Computed values

Compound  Space group  Case  Method  Calculated band gap [eV]
Ir$_3$Co$_7$  #156  (0001) in-plane biaxial strain of -0.5%  DFT (PBEsol)  0.0
TiCl$_2$  #164  at a pressure of 1 GPa  optB88-vdW  0.0
B$_3$NP$_2$  #156  +1.5% axial strain along [11$\bar{2}$0] at fixed cross-section  HSE06@PBE  1.3
K$_2$CuF$_4$  #12  -  DFT (PBE)  0.3